{"formula": "TiV3N4", "sg": "Pm-3m", "xc": "DFT-r2SCAN", "volume per atom [Å^3/atom]": 9.1}